DFT (r2SCAN) predicts that the (1 2 0) BiGaO$_{3}$ surface (Pnma, no. 62) has an ionization energy of 5.90 eV. r2SCAN+rVV10 gives the (1 0 -1) surface plane of BiMo$_{2}$O$_{7}$(O$_{3}$) (P2$_{1}$/m, no. 11) an ionization energy of 6.91 eV. r2SCAN+U predicts that the (1 0 0) CrTc$_{2}$O$_{2}$F$_{7}$ surface (C2/c, no. 15) has an ionization energy of 6.38 eV. DFT (r2SCAN) predicts that the (20-1) surface of AlWO4 (C2/m) has an ionization energy of 5.73 eV. DFT (r2SCAN) predicts that the (1 1 1) FrK$_{2}$As surface (Fm-3m, no. 225) has an ionization energy of 1.75 eV. DFT (r2SCAN) gives the (1 1 1) Fr$_{2}$AgBiBr$_{6}$ surface (Fm-3m, no. 225) an ionization energy of 5.85 eV. DFT (r2SCAN) gives the (0 0 1) surface plane of Ag(HF)(NO$_{3}$) (P2$_{1}$2$_{1}$2$_{1}$, no. 19) an ionization energy of 6.39 eV. r2SCAN+rVV10 predicts that the (110) surface of Sr4Bi6O19 (I23) has an ionization energy of 4.78 eV. DFT (r2SCAN) predicts that the (0 1 0) Be$_{2}$SiO$_{4}$ surface (Pc, no. 7) has an ionization energy of 7.30 eV. r2SCAN+rVV10 predicts that the (0001) ZrF$_{2}$ surface (P6$_{3}$/mmc, no. 194) has an ionization energy of 4.48 eV. DFT (r2SCAN) predicts that the (1 1 1) cubic BaF$_{2}$ surface (Fm-3m, no. 225) has an ionization energy of 7.63 eV. DFT (r2SCAN) gives the (0 1 0) Cs$_{4}$(CN)I$_{3}$ surface (Cm, no. 8) an ionization energy of 5.35 eV. r2SCAN+rVV10 predicts that the (0 0 1) BiSbSe$_{3}$ surface (P2$_{1}$/m, no. 11) has an ionization energy of 5.98 eV. DFT (PBEsol) gives the (0 0 1) InVO$_{4}$ surface (I4$_{1}$/a, no. 88) an ionization energy of 7.80 eV. DFT (r2SCAN) gives the (1 1 0) PdTiO$_{4}$ surface (P2/c, no. 13) an ionization energy of 6.96 eV. DFT (r2SCAN) gives the (1 0 0) MgB$_{12}$H$_{9}$ surface (C2, no. 5) an ionization energy of 4.77 eV. DFT (r2SCAN) gives the (01-12) rhombohedral B$_{4}$C surface an ionization energy of 5.52 eV. DFT (r2SCAN) gives the (0 1 0) Ag$_{2}$Cu(SO$_{4}$)F$_{2}$ surface (Cm, no. 8) an ionization energy of 6.26 eV. r2SCAN+rVV10 gives the (0 0 1) alpha-WO$_{3}$ surface (P4/ncc, no. 130) an ionization energy of 8.42 eV. DFT (r2SCAN) predicts that the (1 0 0) Ba$_{3}$SrAl$_{2}$Os$_{2}$O$_{12}$ surface (Pn-3m, no. 224) has an ionization energy of 5.57 eV. DFT (r2SCAN) gives the (3-2-12) Sr$_{7}$Sn(BO$_{3}$)$_{6}$ surface (R-3, no. 148) an ionization energy of 5.60 eV. r2SCAN+rVV10 gives the (1 0 0) MgHg$_{7}$Te$_{8}$ surface (F-43m, no. 216) an ionization energy of 5.35 eV. DFT (r2SCAN) predicts that the (11-20) Be$_{7}$BO$_{7}$N surface (P3m1, no. 156) has an ionization energy of 5.73 eV. DFT (r2SCAN) predicts that the (1 0 -1) Ba$_{8}$Mn$_{8}$O$_{21}$ surface (C2, no. 5) has an ionization energy of 3.18 eV.